Calculated properties

Q: What does PBEsol give for Na₃AsS₃ in R3c?
A: The θ_D from the mean sound velocity is 269.4 K.

As measured, NbB2 (P6/mmm) has a Debye temperature of 701 K.
Task: estimate the r2SCAN result for AlB2-type NbB2 in P6/mmm.
Answer: θ_D from the mean sound velocity 854.1 K